ordered HgS0.25Se0.25Te0.5 (space group P3m1) was studied in PET-OMAD-S (machine-learned potential) (remark: without LO-TO splitting), where its ω_max(Γ) equals 251 cm^-1. Within SCAN, AgBiAsI (space group Pmc2_1) (remark: doubtful: it includes the strain energy of another functional's geometry) is found to have a formation energy per atom of 0.20 eV per atom.